{"formula": "cubic magnesium germanide", "observed": "a = 6.379 Å (CaF2 type, powder X-ray diffraction), density = 3.08 g/cm³ (antifluorite)", "xc": "r2SCAN meta-GGA", "unit-cell edge length a [Å]": 6.354, "ρ_calc [g/cc]": 3.139, "mean nearest-neighbour (NN) spacing [Å]": 2.751, "average nearest-neighbor distance around Ge (CN = 8) [Å]": 2.751}
{"formula": "tin disulfide", "case": "sheet, two layers, parallel, S over a deeper S", "xc": "PBE+D3(BJ)", "unit-cell edge length a [Å]": 3.665, "mean nearest-neighbour (NN) spacing [Å]": 2.583, "thickness t measured between outermost atomic centres [Å]": 8.771, "center-to-center interlayer distance [Å]": 5.807}
{"formula": "manganese disulfide", "case": "sheet, two layers, parallel, S over S", "xc": "PBE+D3(BJ)", "unit-cell edge length a [Å]": 3.284, "mean nearest-neighbour (NN) spacing [Å]": 2.320, "thickness t measured between outermost atomic centres [Å]": 8.813, "center-to-center interlayer distance [Å]": 6.134}
{"formula": "indium aluminum oxide (InAlO3)", "sg": "#161", "xc": "DFT (PBE)", "unit-cell edge length a [Å]": 5.199, "c-axis lattice parameter [Å]": 13.52, "ρ_calc [g/cc]": 5.977, "mean nearest-neighbour (NN) spacing [Å]": 1.951, "average nearest-neighbor distance around Al (CN = 6) [Å]": 1.960}
{"formula": "InGa2AlO6", "sg": "R3", "xc": "DFT-LDA", "unit-cell edge length a [Å]": 5.036, "c-axis lattice parameter [Å]": 13.51, "ρ_calc [g/cc]": 6.335, "mean nearest-neighbour (NN) spacing [Å]": 1.921, "average nearest-neighbor distance around Ga (CN = 6) [Å]": 2.002}
{"formula": "B2CTe", "case": "sheet, two layers, parallel, B over Te", "xc": "rev-vdW-DF2", "unit-cell edge length a [Å]": 3.069, "mean nearest-neighbour (NN) spacing [Å]": 1.803, "thickness t measured between outermost atomic centres [Å]": 9.360, "center-to-center interlayer distance [Å]": 6.239}
{"formula": "SnSeTe", "case": "sheet, two layers, turned 180°, Te over Sn", "xc": "PBE+D3(BJ)", "unit-cell edge length a [Å]": 3.951, "mean nearest-neighbour (NN) spacing [Å]": 2.827, "thickness t measured between outermost atomic centres [Å]": 9.651, "center-to-center interlayer distance [Å]": 6.236}
{"formula": "bismuth(III) sulfide", "case": "sheet, two layers, parallel, S over a deeper S", "xc": "r2SCAN+D3(BJ)", "unit-cell edge length a [Å]": 4.009, "mean nearest-neighbour (NN) spacing [Å]": 2.773, "thickness t measured between outermost atomic centres [Å]": 15.98, "center-to-center interlayer distance [Å]": 9.376}